First-principles data

## Ba3Mg3Bi4 [I-43d]
r²SCAN+rVV10 results
E_f: -0.72 eV/atom

## RhPd2Pt2Zn5 [R-3m, no. 166], nonmagnetic calculation
DFT-r2SCAN results
mass density: 12.41 g/cm3
cohesive energy of the solid: 3.83 eV/atom
electronic density of states at the Fermi level N(EF): 0.323 per eV per atom